Formula	System	Functional	Remark	Infrared intensity per cell for polarization perpendicular to the surface [km/mol]
α-cristobalite SiO2(101) at a coverage of 4.9 NH2 nm⁻²	band of the symmetric C-H stretch of CH3 bonded to N (2 modes per cell) at the reacting site after the step N-H* + Hf(NEtMe)4 → N-Hf(NEtMe)3* + HNEtMe, supercell cross-section 1.6 nm²	r²SCAN+rVV10	not checked against measurements; one of several forms of this termination; the product may have lower forms	140
(2×1) Si(001) with H termination everywhere else	band of the rock of GeH3 bonded to Ge (4 modes per cell) at the reacting site after the step Ge2H6(g) → GeH3* + GeH3* (at the two atoms of one dimer (bare Ge and bare Ge)), supercell cross-section 2.4 nm²	rev-vdW-DF2	not checked against measurements; the product may have lower forms	1.1